First-principles data

crystal	space group	theory	volume [Å^3/atom]
Hf3MoN4	No. 187	r²SCAN	11.2